- tetragonal zirconium ditelluride (ZrTe2) (I-42d): HSE calculated VBM–CBM gap 1.30 eV